Calculated properties

WMoS4 (P-6m2) by PBEsol on HSE06 bands + spin-orbit coupling → 300 K electron mobility averaged over x, y and z 206.9 cm²/Vs, 300 K electron mobility parallel to the basal plane 308.6 cm²/Vs, electron mobility μ_e in the c direction at 300 K 3.627 cm²/Vs, electron mobility parallel to the applied stress at 300 K 308.6 cm²/Vs, electron mobility μ_e at 300 K averaged over directions normal to the stress axis 156.1 cm²/Vs, Tr(μ_h)/3 at T = 300 K 600.3 cm²/Vs